r²SCAN ΔSCF on r²SCAN+rVV10 geometries gives a C atom (in C4H10Ga; bonded to 3 H and C; 2.3 Å above the adsorbate-free surface's top heavy atom) of the adsorbed product of the step GaEt3 → GaEt2* + Et* on bare, unpassivated (-111) surface of the monoclinic polymorph of HfO2 (coverage 0.76 × 10¹⁴ cm⁻²) (remark: not checked against measurements; the product may have lower forms) a core-level C 1s binding-energy shift (relative to C bonded to 3 H and C in gaseous GaEt3) of -0.31 eV, an initial-state part of the C 1s shift (relative to C bonded to 3 H and C in gaseous GaEt3) of 0.89 eV and a final-state (screening) part of the C 1s shift (relative to C bonded to 3 H and C in gaseous GaEt3) of -1.20 eV. HSE06 ΔSCF on r²SCAN+rVV10 geometries gives a C atom (in C4H10GaO3; bonded to 2 H, O and C) of the adsorbed product of the step O-GaEt2* + O3 → O-GaEt(CH2CH2-OOOH)* (earlier: GaEt3 binds at O-H and loses Et as C2H6) on (101) surface of α-cristobalite SiO2 with a single-silanol density of 4.9 nm⁻² (coverage 0.61 × 10¹⁴ cm⁻²) (remark: not checked against measurements; the product may have lower forms) a core-level C 1s binding-energy shift (relative to C bonded to 3 H and C in gaseous GaEt3) of 1.40 eV.